Y3C2 (P-3m1) was studied in r²SCAN+D4, where its magnetic moment equals 0.00 μB/atom.